Calculated properties

We ran rev-vdW-DF2 on CH₃C(CH₂)OH(ads) on Ni(111) and found that its minimum adsorbate–surface C–Ni distance is 2.04 angstrom, its length of the longest C-C bond within the adsorbed species is 1.50 angstrom and its r(C–O) within the adsorbate is 1.37 angstrom. We ran r²SCAN+rVV10 on hexafluoroacetylacetone (enol) adsorbed on bare NiSi(010), in the setting Pnma, whose b is the shortest axis (undissociated, 0.89 molecules/nm²) (remark: the thin slab distorts; the surface is metastable, as it has a lower form) and found that its shortest C-Ni bond length between adsorbate and surface is 2.01 angstrom, its shortest C-Si bond length between adsorbate and surface is 2.08 angstrom, its shortest O-Si bond length between adsorbate and surface is 1.77 angstrom, its largest-magnitude change in C-O bond length on adsorption (signed) is 0.194 angstrom, its largest Δr(C–C) upon adsorption is 0.139 angstrom and its largest-magnitude change in O-H bond length on adsorption (signed) is 0.026 angstrom. When adsorbed CH₃CHNC(CH₃)NC(CH₂)CH₃ on the Ni-terminated (100) surface of δ-Ni₂Si (axis convention b < a < c) is calculated with rev-vdW-DF2, the minimum adsorbate–surface C–Ni distance is 2.01 angstrom, the minimum adsorbate–surface N–Ni distance is 1.96 angstrom, the minimum adsorbate–surface N–Si distance is 1.83 angstrom, the length of the longest C-C bond within the adsorbed species is 1.52 angstrom and the longest carbon-nitrogen bond length in the adsorbate is 1.46 angstrom. We ran rev-vdW-DF2 on Cp adsorbed on Al/Ni-terminated NiAl(110) precovered with 2.1 I per nm² (surface cell area 0.94 nm²) and found that its minimum adsorbate–surface C–Ni distance is 2.15 angstrom, its minimum adsorbate–surface C–Al distance is 2.14 angstrom and its length of the longest C-C bond within the adsorbed species is 1.48 angstrom.